* gas-phase activation of N2H4 by Ru(tmm)(CO)2 leading to the oxidative addition product Ru(NH2)2(tmm)(CO)2, tmm: trimethylenemethane: PW6B95-D3(BJ)//ωB97X-D3(BJ) (remark: the same calculation in ωB97M-V missed its lab check on transition metals' reaction enthalpies; a species has a lower, rearranged form; the path may end in a higher isomer of the product) reaction enthalpy at 298 K 48.4 kJ/mol
* gas-phase reaction YCl3 + HCOOH → Y(HCOO)Cl2 + HCl: ωB97M-V//ωB97X-D3(BJ) (remark: this method missed its lab check on transition metals' reaction enthalpies) reaction enthalpy at 298 K -51.8 kJ/mol, Gibbs energy of reaction at 100 °C and 1 bar -42.8 kJ/mol, Gibbs energy of reaction at 200 °C and 1 bar -40.5 kJ/mol, Gibbs energy of reaction at 300 °C and 1 bar -38.4 kJ/mol, Gibbs energy of reaction at 400 °C and 1 bar -36.4 kJ/mol
* the gas-phase silylation SiF4 + SiHCl3 → SiCl3SiF3 + HF: ωB97M-V//ωB97X-D3(BJ) (remark: not checked against measurements) reaction enthalpy at 298 K 169.4 kJ/mol, Gibbs energy of reaction at 100 °C and 1 bar 171.5 kJ/mol, Gibbs energy of reaction at 200 °C and 1 bar 172.8 kJ/mol, Gibbs energy of reaction at 300 °C and 1 bar 174.0 kJ/mol, Gibbs energy of reaction at 400 °C and 1 bar 175.3 kJ/mol
* the gas-phase abstraction Al(C2H5)3 + CF3 → Al(CH3CH)(C2H5)2 + CHF3: PBE0-D3(BJ)//ωB97X-D3(BJ) reaction enthalpy at 298 K -52.4 kJ/mol
* the gas-phase protolysis SiH3N(CH3)2 + CH3CH2OH → SiH2(N(CH3)2)(OCH2CH3) + H2: r2SCAN-D4//ωB97X-D3(BJ) reaction enthalpy at 298 K -108.9 kJ/mol
* gas-phase reaction RhF3 + H2 → RhHF2 + HF: CCSD(T)//PBE0-D3(BJ) (remark: not checked against measurements; the program warned about an electronic state; a large T1 diagnostic) reaction enthalpy at 298 K -103.5 kJ/mol
* gas-phase reaction Nb(CH3)3Cl2 + CH3OH → Nb(CH3O)(CH3)2Cl2 + CH4: PBE0-D3(BJ)//ωB97X-D3(BJ) (remark: the same calculation in ωB97M-V missed its lab check on transition metals' reaction enthalpies) reaction enthalpy at 298 K -167.4 kJ/mol
* gas-phase reaction AlF2I + HI → AlFI2 + HF: PBE0-D3(BJ)//ωB97X-D3(BJ) reaction enthalpy at 298 K 26.4 kJ/mol
* gas-phase reaction Al(CH3)3 + HBr → Al(CH3)2Br + CH4: PBE0-D3(BJ)//ωB97X-D3(BJ) reaction enthalpy at 298 K -173.8 kJ/mol
* vapor-phase ligand metathesis of GeH4 with TiCl4 giving GeH3Cl and TiHCl3: CCSD(T)//ωB97X-D3(BJ) (remark: not checked against measurements) reaction enthalpy at 298 K 110.0 kJ/mol
* vapor-phase ligand metathesis of AlF3 with SiCl(CH3)3 giving AlClF2 and SiF(CH3)3: r2SCAN-D4//ωB97X-D3(BJ) (remark: not checked against measurements) reaction enthalpy at 298 K -18.4 kJ/mol
* gas-phase protolysis Co(tmeda)Cl2 + H2O2 → Co(tmeda)(OOH)Cl + HCl, tmeda: tetramethylethylenediamine: PBE0-D3(BJ)//ωB97X-D3(BJ) (remark: the same calculation in ωB97M-V missed its lab check on transition metals' reaction enthalpies) reaction enthalpy at 298 K 73.2 kJ/mol